Simulation summary

## monoclinic PdCoGeSi in Pm
DFT (r2SCAN) results
E_form: -0.36 eV/atom

## orthorhombic HfNb3O8 in Pmmm
DFT (PBEsol) results
E_form: -2.85 eV/atom

## Sc2Hf2Al3 in P6/mmm
WC results
remark: doubtful: it includes the strain energy of another functional's geometry
E_form: -0.36 eV/atom

## orthorhombic CuO in Cmce
r²SCAN+rVV10 results
remark: doubtful: it includes the strain energy of another functional's geometry
E_form: -0.59 eV/atom
experimental value: CuO (C2/c): formation enthalpy -157 kJ/mol (298 K)

## trigonal V2Nb in P-3m1
DFT (PBE) results
E_form: 0.33 eV/atom

## orthorhombic ScInAl2N4 in Imma, Imma chemical order, 46% hetero-pairs
DFT (PBEsol) results
E_form: -1.07 eV/atom

## rhombohedral RbNaF2 in R-3m
SevenNet-0+D3(BJ) (machine-learned potential) results
E_form: -2.70 eV/atom

## trigonal Cd3S2Se in P3m1
DFT (PBEsol) results
E_form: -0.59 eV/atom

## SnZrS2Se2 in P2/m
DFT (LDA) results
remark: doubtful: it includes the strain energy of another functional's geometry
E_form: -0.89 eV/atom

## orthorhombic Mg2NiCd2Zn in F222
DFT (PBEsol) results
E_form: -0.12 eV/atom

## monoclinic Pt4GeSi3 in Pm
SCAN results
remark: doubtful: it includes the strain energy of another functional's geometry
E_form: -0.76 eV/atom

## hexagonal Sn3Sb4 in P63/m
DFT (PBE) results
E_form: 0.18 eV/atom

## Ga4TeSeS2 in P3m1
PBE+D3(BJ) results
E_form: -0.53 eV/atom

## monoclinic LaYAl2O6 in Pm
SCAN results
remark: doubtful: it includes the strain energy of another functional's geometry
E_form: -3.42 eV/atom

## monoclinic InGa2AlO6 in Cm
PBEsol+D3(BJ) results
E_form: -2.22 eV/atom

## tetragonal RuSn2 in I4/mcm
PET-OMat-S (machine-learned potential) results
E_form: -0.13 eV/atom

## PbSrHf2O6 in Amm2
DFT (PBE) results
E_form: -2.90 eV/atom

## tetragonal ZrTa2Nb2N5 in I4/mmm
DFT (r2SCAN) results
E_form: -1.24 eV/atom

## monoclinic InB5AsSb5 in Cm
DFT (PBE) results
E_form: 0.42 eV/atom

## trigonal Bi3Te2Se in P-3m1
r²SCAN+rVV10 results
remark: doubtful: it includes the strain energy of another functional's geometry
E_form: -0.25 eV/atom

## ZnSiCl6 in R-3
DFT (PBE) results
E_form: -0.91 eV/atom

## RbVCrO6 in Imma
RPBE results
E_form: -1.70 eV/atom

## trigonal AuPd3In4 in P3m1
DFT (LDA) results
remark: doubtful: it includes the strain energy of another functional's geometry
E_form: -0.20 eV/atom

## Zr4CoIr3Sb4 in P-43m
DFT (PBEsol) results
E_form: -0.92 eV/atom

## rhombohedral Sc2InGaSe6 in R3
DFT (PBEsol) results
E_form: -1.01 eV/atom

## monoclinic Co3Pd2Si10 in C2/m
DFT (PBE) results
remark: doubtful: it includes the strain energy of another functional's geometry
E_form: -0.36 eV/atom

## trigonal ZrMo3C2N2 in P-3m1
PET-OMAD-S (machine-learned potential) results
E_form: -0.35 eV/atom

## rhombohedral Mg5S3Te2 in R3m
PBEsol+D3 results
remark: doubtful: it includes the strain energy of another functional's geometry
E_form: -1.16 eV/atom

## orthorhombic TaTi2Si6 in C222
MACE-MPA-0 (machine-learned potential) results
E_form: -0.53 eV/atom

## tetragonal NaGa2 in I4/mmm
MACE-MPA-0 (machine-learned potential) results
remark: doubtful: it relaxed to a cell whose proportions differ from the given one's by over 8%
E_form: -0.07 eV/atom

## TaReS2Se2 in R3m
optB88-vdW results
E_form: -0.70 eV/atom

## tetragonal Au2ZnHfS4 in I-42m
BLYP results
remark: doubtful: it includes the strain energy of another functional's geometry
E_form: -0.64 eV/atom